Calculated properties

crystal; case; method; remark; result
Si(100)-(2×1), with one F on each dimer atom; "etch step (*Si)GeF3 → *SiF + GeF2(g) (GeF2 leaving; once the site has reacted with 2 F2; Ge in place of the reacting Si atom), 1.18 nm² cell"; RPBE//r2SCAN+rVV10; r2SCAN+rVV10 missed its lab check on desorption; reaction energy including product desorption -0.67 eV
splitting of cyclo[CH(O)CH2CH2CHCHCH2CH2CH] into cycloocta-1,5-diene and atomic oxygen on rhodium (100) (all species adsorbed); cod: 1,5-cyclooctadiene; optB88-vdW//rev-vdW-DF2; not checked against measurements; reaction energy with each species adsorbed separately -0.40 eV
reaction cod* → cyclo[CCH2CH2CHCHCH2CH2CH]* + H* on Ir(100); cod: 1,5-cyclooctadiene; optB88-vdW//rev-vdW-DF2; not checked against measurements; reaction energy with each species adsorbed separately -0.10 eV
reaction Ru(Me-amd)2(CO)2* → Ru(Me-amd)2(CO)* + CO* on Al/Ru-terminated RuAl(110); Me-amd: N,N'-dimethylacetamidinate; r2SCAN+rVV10//rev-vdW-DF2; "this method puts whole depositions too far uphill; the slab's lower magnetic state isn't used"; reaction energy with each species adsorbed separately -0.70 eV
low-density amorphous form of SiO2; reaction Si-O + HCl → Si-Cl + H-O of one molecule with one Si-O bond, lowest identified by screening such bonds; PBE0-D3(BJ) on r2SCAN+rVV10 geometries; "the same calculation in r2SCAN+rVV10 missed its lab check on reaction energies; the glass is a bond-switching model"; reaction energy ΔE referenced to the isolated molecule and the bare glass, negative if favorable -0.32 eV
SiH3Cl* → SiH3* + Cl* on the Si-terminated tetragonal MoSi2(112) surface with 2.4 (CH3)3CN/nm² preadsorbed; lateral cell area: 1.65 nm²; r2SCAN+rVV10//rev-vdW-DF2; not checked against measurements; reaction energy with each species adsorbed separately -0.98 eV
N2O* → N2* + O* on Ru(0001) precovered with 2.9 tmm nm⁻²; 1.02 nm² cell, tmm: trimethylenemethane; RPBE//rev-vdW-DF2; not checked against measurements; reaction energy with each species adsorbed separately -2.64 eV